HZO (HfZrO₄) (space group Pc), N at the O position, polar ortho. phase, Hf and Zr (001) planes stacked alternately, O site of coordination number 4, net charge -1, C1 defect symmetry
functional: HSE06 at r²SCAN's lattice
⟨d(N–Hf)⟩ over 2 Hf neighbors of the defect N: 2.123 Å